{"compound": "Cu", "space_group": "Fm-3m", "system": "F-O pair (F on Cu's site and interstitial O), 108-site supercell, 2.48 Å apart, sharing no host neighbours, O beside 5 Cu", "method": "r2SCAN meta-GGA", "relaxation volume change ΔV_rel on pairing [Å3]": -1.2, "maximum host-atom displacement [Å]": 0.15, "F Bader charge [e]": -0.74, "closest F-Cu contact [Å]": 2.14, "F off-site displacement [Å]": 0.80, "O Bader charge [e]": -1.08}
{"compound": "aluminum (Al)", "space_group": "No. 225", "system": "pair of N atoms occupying interstitial sites, pair at 2.55 Å in a cell of 108 lattice sites, bridged by 2 host atoms, 4 Al in the first shell of each N", "method": "r2SCAN meta-GGA", "relaxation volume change ΔV_rel on pairing [Å3]": 1.1, "maximum host-atom displacement [Å]": 0.23, "N Bader charge [e]": -2.44, "closest N-Al contact [Å]": 1.81}